LAK on r2SCAN geometries predicts that an O atom (neighbours Zn at 1.89 Å (which has 4 O), Zn at 1.96 Å (3 O), Zn at 1.99 Å (4 O), In at 2.44 Å (6 O); 3.7 Å from the defect) at an O vacancy holding one H (charge 0; as H on metal; the missing O was bonded to 1 In and 3 Zn; nearest metals Zn at 2.0 Å, Zn at 2.3 Å, Zn at 2.3 Å, In at 2.4 Å and Zn at 2.7 Å) in amorphous In-Zn mixed oxide with a molar In-to-Zn ratio of 1:2 (remark: a learned potential made the glass; it may ionize in a larger cell; this form is never the stable one in HSE06) has a Ns↑ − Ns↓ in the atom's PAW sphere of 0.008 electrons and a np↑ − np↓ within the atomic PAW sphere of 0.076 electrons.
DFT-r2SCAN predicts that an In atom (neighbours O at 2.09, 2.11, 2.14, 2.14 and 2.29 Å; nearest metal Ga at 3.08 Å; 3.05 Å from the defect) at an O vacancy with two H 3.0 Å away (charge +1; as H2; the missing O was bonded to 1 Ga and 2 Zn; the metals nearest to the vacant site are Ga at 1.8 Å, Zn at 2.6 Å, Zn at 2.8 Å, In at 3.1 Å and Ga at 3.7 Å) in low-density a-InGaZnO4 (ρ = 4.75 g/cm³) (remark: a learned potential made the glass; the structure isn't a minimum in HSE06; this form is never the stable one in HSE06) has a Ns↑ − Ns↓ in the atom's PAW sphere of -0.001 electrons, a np↑ − np↓ within the atomic PAW sphere of -0.002 electrons and an on-site d spin population (PAW sphere) of 0.001 electrons.